First-principles data

Ir (fcc) sigma-7 (321)[-111] symmetric tilt grain boundary with B solute (area per solute atom of 0.83 nm²) was studied in RPBE (remark: the same calculation in r2SCAN missed its lab check), where its lowest segregation energy, referenced to an interstitial site in bulk Ir (negative values favour segregation) equals -1.49 eV.